Calculated properties

Hf2NbPd in P4/mmm; r²SCAN; ħω_p (intraband, unscreened) 5.36 eV; lowest principal unscreened plasma frequency 4.04 eV; lowest plasmon energy ħω_pl 12.57 eV; −Re(ε)/Im(ε) at a wavelength of 633 nm 0.30; opaque-surface solar absorptance α_sol 36 %; visible light transmittance of a 10 nm film 23 %
Y4Pt5Zn in C2/m; r²SCAN; ħω_p (intraband, unscreened) 3.43 eV; lowest principal unscreened plasma frequency 2.66 eV; lowest plasmon energy ħω_pl 12.81 eV; −Re(ε)/Im(ε) at a wavelength of 633 nm 0.05; opaque-surface solar absorptance α_sol 42 %; visible light transmittance of a 10 nm film 30 %
BaNi8P4 in I4/m; r²SCAN; ħω_p (intraband, unscreened) 2.92 eV; lowest principal unscreened plasma frequency 2.86 eV; lowest plasmon energy ħω_pl 16.64 eV; −Re(ε)/Im(ε) at a wavelength of 633 nm 0.33; opaque-surface solar absorptance α_sol 42 %; visible light transmittance of a 10 nm film 33 %
Y6RhSe3S2 in C2/m; r²SCAN; ħω_p (intraband, unscreened) 2.84 eV; lowest principal unscreened plasma frequency 2.26 eV; lowest plasmon energy ħω_pl 16.61 eV; −Re(ε)/Im(ε) at a wavelength of 633 nm 0.13; opaque-surface solar absorptance α_sol 51 %; visible light transmittance of a 10 nm film 59 %
Sc3Nb2C4 in C2/m; r²SCAN; ħω_p (intraband, unscreened) 2.55 eV; lowest principal unscreened plasma frequency 2.07 eV; lowest plasmon energy ħω_pl 15.36 eV; opaque-surface solar absorptance α_sol 54 %; visible light transmittance of a 10 nm film 32 %; width of the hyperbolic region 0.00 eV
Ti2CoRh in P4/mmm; r²SCAN; ħω_p (intraband, unscreened) 4.59 eV; lowest principal unscreened plasma frequency 4.22 eV; lowest plasmon energy ħω_pl 14.14 eV; opaque-surface solar absorptance α_sol 45 %; visible light transmittance of a 10 nm film 22 %; width of the hyperbolic region 0.00 eV
Mg3Pd12Ag in P4/mmm; r²SCAN; ħω_p (intraband, unscreened) 5.33 eV; lowest principal unscreened plasma frequency 5.23 eV; −Re(ε)/Im(ε) at a wavelength of 633 nm 0.54; opaque-surface solar absorptance α_sol 31 %; visible light transmittance of a 10 nm film 27 %; width of the hyperbolic region 0.00 eV
MgNi3Zn2 in P4/mmm; r²SCAN; ħω_p (intraband, unscreened) 5.73 eV; lowest principal unscreened plasma frequency 5.35 eV; lowest plasmon energy ħω_pl 14.88 eV; −Re(ε)/Im(ε) at a wavelength of 633 nm 0.62; opaque-surface solar absorptance α_sol 38 %; visible light transmittance of a 10 nm film 36 %
TbPd2Ge in Pnma; r²SCAN; ħω_p (intraband, unscreened) 2.34 eV; lowest principal unscreened plasma frequency 1.89 eV; lowest plasmon energy ħω_pl 13.28 eV; opaque-surface solar absorptance α_sol 46 %; visible light transmittance of a 10 nm film 23 %; width of the hyperbolic region 0.00 eV
Ti4NbIr5 in P4/mmm; r²SCAN; ħω_p (intraband, unscreened) 4.76 eV; lowest principal unscreened plasma frequency 3.82 eV; lowest plasmon energy ħω_pl 12.80 eV; opaque-surface solar absorptance α_sol 42 %; visible light transmittance of a 10 nm film 13 %; width of the hyperbolic region 0.00 eV
SrIn6Sn2 in P4/mmm; r²SCAN; ħω_p (intraband, unscreened) 5.22 eV; lowest principal unscreened plasma frequency 5.08 eV; lowest plasmon energy ħω_pl 11.26 eV; −Re(ε)/Im(ε) at a wavelength of 633 nm 1.0; opaque-surface solar absorptance α_sol 22 %; visible light transmittance of a 10 nm film 15 %
La3Zn8Ga3 in C2/m; r²SCAN; ħω_p (intraband, unscreened) 3.34 eV; lowest principal unscreened plasma frequency 2.62 eV; lowest plasmon energy ħω_pl 13.06 eV; −Re(ε)/Im(ε) at a wavelength of 633 nm 0.31; opaque-surface solar absorptance α_sol 36 %; visible light transmittance of a 10 nm film 19 %